Computed values

crystal, space group, system, theory, remark, result
NiSi, Pnma, off-center Cl on Ni's site, PBEsol, not checked against measurements; a host atom left its site as it relaxed, "relative formation energy of Cl (most stable site = 0) under extreme Ni-rich conditions, at which a native defect forms at no energy cost 3.63 eV; relative formation energy of Cl (most stable site = 0) under extreme Si-rich conditions, at which a native defect forms at no energy cost 0.00 eV; formation energy above that of the most favorable Cl site, for chemical potentials at the middle of their allowed range 1.57 eV"
the reaction WH2(Cp)* → WH2* + (Cp)* on W(110), -, -, harmonic transition-state theory on RPBE//rev-vdW-DF2, DFT didn't follow the whole path, "log₁₀ of the forward rate constant kf (s⁻¹) at 200 °C -9.4; log₁₀ of the forward rate constant kf (s⁻¹) at 300 °C -5.8; log₁₀ of the forward rate constant kf (s⁻¹) at 400 °C -3.3; log10 of the site-normalized backward rate constant in s⁻¹ at unit coverages, 300 °C -0.7"
non-crystalline InGaZnO₄, -, "H atom (neighbours In at 1.81 Å (which has 4 O), In at 1.98 Å (3 O); nearest O at 2.94 and 3.11 Å) at an O vacancy holding one H (charge 0; as H on metal; the missing O was bonded to 2 In and 1 Zn; nearest metals In at 1.9 Å, In at 2.2 Å, Zn at 2.4 Å, Ga at 3.4 Å and Ga at 3.6 Å)", HSE06 on r²SCAN geometries, a learned potential made the glass; it may ionize in a larger cell; this form is never the stable one in HSE06, s-like net spin within the atom's PAW radius 0.008 electrons
uncharged aqueous species [MoO₂(C₄H₄O₅)(H₂O)₂], -, "octahedral, singlet, ligand bound by 1 alcohol O and 1 carboxyl O, protonated at carboxyl O; ligand, in any protonation state: L-malate", ωB97M-V/SMD//B3LYP-D4 with 12 explicit outer waters, -, sum of IAO charges on the outer-shell water molecules 0.14 e
the gas-phase dissociative ionization e⁻ + Si(vinyl)Cl2 → SiCl2⁺ + C2H3 + 2 e⁻, -, -, CCSD(T)//ωB97X-D3(BJ), not checked against measurements, thermochemical threshold at 0 K 11.97 eV
zinc-blende SiGe, F-43m, "interstitial Fe, an ordered alloy, net spin 3 μB at charge +1 and 2 μB at charge 0", r2SCAN, "such barriers missed their lab check, and real ones can be far lower", "Marcus-theory energy barrier to electron capture, initial charge +1 0.83 eV; Marcus barrier height for hole trapping at the defect with charge 0 0.00 eV"
a-HfO₂ with a surface OH coverage of 6.7 per nm², -, "reaction O-H* + HfCp(NMe2)3 → O-Hf(C5H5)(NMe2)2* + HNMe2 (HfCp(NMe2)3 = (cyclopentadienyl)tris(dimethylamido)hafnium) at a full inhibitor layer of 3-hexyne (bound by hexyne + H* → C6H11*; 2.5 per nm²), less one molecule per cell,, A = 1.19 nm² per cell", optB88-vdW//r²SCAN+rVV10, not checked against measurements; one patch of a glass that a learned potential made, "ETS relative to the separated reactants -0.62 eV; ΔE‡ (from the adsorbed state) 0.79 eV; ΔETS, inhibited minus uninhibited surface, each at its best site 1.12 eV"
SrCdGe, Pnma, "after r2SCAN structural relaxation, unit cell with b < a < c", r²SCAN + Boltzmann transport with a constant relaxation time, "this method missed its lab check on Hall coefficients for a constant mean free path; its Fermi surface is small, so slight doping could change this greatly; the mean Hall coefficient's sign depends on the scattering that is assumed", "normal Hall coefficient at 295 K (low field along a, negative for n-type conduction) -5.45 ×10⁻¹⁰ m³/C; initial slope dρ_H/dB of the ordinary Hall resistivity for B ∥ b at 295 K (negative if electron-like) 22.2 ×10⁻¹⁰ m³/C; RH (ordinary, B → 0, B ∥ c, T = 295 K, negative if electron-like) 6.40 ×10⁻¹⁰ m³/C; ordinary Hall effect (OHE) coefficient averaged over orientations at 295 K (weak field, negative for electrons) 7.73 ×10⁻¹⁰ m³/C"
bilayer of α-In2Se3 (fourfold side down) midway between AbBcA BcCaB and AbBcA CaAbC stacking, -, "site order: bottom to top, uppercase = anion", optB86b-vdW, "not checked against measurements; rough, as the gap is nearly or fully closed; a layer's own planes slip at some shifts, so it may keep its form only by symmetry", electrostatic potential jump from the vacuum below to the vacuum above -1914.2 mV
the gas-phase dissociation InMe(NCO) → InMe + NCO, -, -, ωB97M-V//ωB97X-D3(BJ), not checked against measurements, bond dissociation energy at 0 K 2.57 eV
low quartz (SiO₂), -, "substitutional fluorine on the oxygen site next to substitutional boron on the silicon site (F_{O}–B_{Si}), charge -1, spin 1/2, about C1 symmetry, nucleus: O with 2 Si at 1.60 to 1.65 Å, 1.65 Å from the atom with the most spin, the higher in isotropic coupling's size of 2 such", PBEsol on HSE06 geometries, this charge is never the stable one, "isotropic part of the ¹⁷O hyperfine tensor -65.3 MHz; axial component of the ¹⁷O hyperfine tensor, (A∥ − A_iso)/2 -5.32 MHz; nuclear quadrupole coupling constant of ¹⁷O -5.28 MHz; spin-up minus spin-down electron count in the atom's Voronoi cell 0.040 electrons"
Co, P6₃/mmc, "(0001) cleavage through a layer of substitutional Ga on Co sites, gallium sheet concentration 4.78/nm², equivalent to 1 in every 4 primitive planar cells, neutral supercell, split at an interlayer distance of 1.98 Å", r²SCAN on rescaled PBEsol geometries, the same calculation in PBEsol missed its lab check, "change in relaxed work of separation per Ga atom (bulk-to-surface segregation energy, negative if embrittling) -0.97 eV; relative change in relaxed work of separation with respect to the pure crystal -16.8 %"